DFT results

- TmZr3 (P63/mmc): r²SCAN, Reuss's bound at 300 K Reuss bulk modulus at 300 K by r2SCAN 77.7 GPa
- Bi2 Li2 Nb2 O9 (P-3c1): Meep, on r²SCAN with the gap of HSE06 efficiency of a flat lens's zone at 365 nm 76 %
- Cr1 Ge1 Nd1 O5 (Pbam): DFT-r2SCAN energy of formation -2.69 eV per atom
- SmErO3 (Pnma): DFT-HSE06 (remark: 4f levels left out) theoretical band gap 6.32 eV
- Be2 Ge1 N4 Si1 (Pmn21): G₀W₀@r²SCAN (with r²SCAN's spin-orbit coupling added) theoretical least direct gap by G0W0 with spin-orbit coupling 6.50 eV, theoretical excess of the least direct gap over the band gap by G0W0 with spin-orbit coupling 0.00 eV
- Cu1 Mg5 O6 (C2): r²SCAN+U Debye mean of the sound speeds 5.63 km/s, highest sound speed in any direction 9.39 km/s, lowest sound speed in any direction 4.21 km/s, acoustic impedance of a polycrystal 36.0 MRayl, least lattice thermal conductivity at 300 K by Cahill's model 1.63 W/(m K)
- Bi3 Co1 Hf3 Rh2 (Imm2), gap: G0W0, wavelength: 365, period: 100, width: 30, height: 150: Meep, on r²SCAN with the gap of G₀W₀@r²SCAN wire-grid extinction ratio at 365 nm 51.7 dB, wire-grid transmittance at 365 nm 59 %
- Ga2 Ge1 N4 Zn1 (Pmn21), temperature: 300: Boltzmann equation in the hybrid HSE06 mean lattice thermal conductivity at 300 K by the Boltzmann equation in HSE06 92.12 W/(m K), lattice thermal conductivity in HSE06 at 300 K in the worst direction 90.0 W/(m K), ratio of the best direction's lattice thermal conductivity to the worst's at 300 K by the Boltzmann equation in HSE06 1.05, mean width of the phonons, as a share of their frequency, at 300 K by the Boltzmann equation in HSE06 0.45 %, share of the lattice thermal conductivity that is tunnelling between modes at 300 K by the Boltzmann equation in HSE06 0.25 %
- Nb1 O4 Tb1 (I41/amd): DFT-HSE06 (remark: 4f levels left out) theoretical least direct gap 5.70 eV
- H4 Mg1 Ni4 (I4/m): DFT-PBEsol volume 7.4 Å³ per atom
- Pr1 Ru2 Si2 (I4/mmm): DFT-r2SCAN volume 17.5 Å³ per atom
- Hg7 Se2 (P-4m2): r²SCAN+rVV10, for the best-conducting or the mean polarisation (remark: above a zero of ε1 at 5.09 eV that is too damped to count) energy of the lowest plasmon for the best-conducting or the mean polarisation 10.16 eV